Calculated properties

Task: estimate the DFT (PBEsol) result for Cu_5 on clean GaN(10-10) (no chemical reaction with the support) (remark: the same calculation in r2SCAN+rVV10 missed its lab check).
Answer: energy of the heaped or upright form less the flat-lying form 0.33 eV

Q: What does PBEsol + transition-state theory with r2SCAN vibrations give for V_Si on the Lu/Si-terminated (001) surface of CrB-type LuSi (ideal, unreconstructed surface) (remark: the same calculation in r2SCAN missed its lab check on pure metals' adatoms; this ideal face wouldn't be stable in equilibrium)?
A: The log10 of the defect diffusion coefficient along [100] in cm²/s at 300 °C is -13.8, the log10(δD_s / cm³ s⁻¹) at 100 °C along [100], stoichiometric crystal is -41.6, the log10(δD_s / cm³ s⁻¹) at 300 °C along [100], stoichiometric crystal is -30.5 and the log10(δD_s / cm³ s⁻¹) at 400 °C along [100], stoichiometric crystal is -27.4.

Task: estimate the DFT (r2SCAN) result for In2O3 (Ia-3) with Ti on 3.12% of the In sites (9.5×10²⁰ cm⁻³) (periodic array of neutral dopants, site beside 6 O, at the undoped r2SCAN lattice, site symmetry 2) (remark: the same calculation in HSE06 missed its lab check; another form is close in energy, and other methods may prefer it).
Answer: [m_opt(SOC) − m_opt(no SOC)]/m_opt(no SOC) for the rigid-band pristine host with the same number of electrons 0.0 %

Q: What does PBEsol on r2SCAN geometries give for the intrinsic stacking fault on (111) in GaAs (F-43m) (free-hole density of 2×10²⁰ /cm³) (remark: not checked against measurements)?
A: The planar fault energy is 48.0 mJ/m².

Task: estimate the r2SCAN-D4//ωB97X-D3(BJ) result for the gas-phase reaction e + RhHCl2 → RhHCl + Cl⁺ + 2e (remark: not checked against measurements; a ground state's spin is unsure).
Answer: thermochemical threshold Eth(0 K) 16.40 eV

Task: estimate the DFT (r2SCAN) result for a V_O in an m-HfO2(010) stack with Mo(110) electrodes on both sides and 5.6 excess O/nm² (interface 1, m-HfO2 side, 4.4 Å from the electrode's surface plane, site bonded to 4 Hf, 9.4×10¹³ /cm²) (remark: one site in one model; only its sign was checked against measurements).
Answer: ΔΦe, positive for increasing effective work function -0.02 eV

Task: estimate the r2SCAN + T-matrix and Boltzmann transport result for interstitial Li in diamond-cubic Ge (Fd-3m) (charge +1, no free-carrier scattering, 1e20 defects/cm³) (remark: this method missed its lab check on dopants that give free carriers).
Answer: lattice thermal conductivity at room temperature with defect scattering from force-constant changes only (defect mass neglected) 54.4 W/mK

Q: What does ωB97M-V/C-PCM//B3LYP-D4 give for the cleavage of the Si–Cl bond in SiCl3-Cl by aqueous HF (plus 3 explicit H2O, etchant conc. 1 M, proceeding associatively) (remark: this method missed its lab check)?
A: The ΔGRC relative to isolated reactants (T = 25 °C) is 36.2 kJ mol⁻¹, the free energy of activation from the separated reactants to the first transition state at 25 °C (Si–F bond formation with 2 hydrogen transfers) is 67.2 kJ mol⁻¹, the relative Gibbs energy of the intermediate adduct (25 °C, separated reactants taken as zero) is 10.0 kJ mol⁻¹, the relative free energy of TS2 at 25 °C (Si-Cl cleavage, separated reactants taken as zero) is 20.4 kJ mol⁻¹ and the product-complex free energy at 25 °C, referenced to the free reactants is -4.2 kJ mol⁻¹.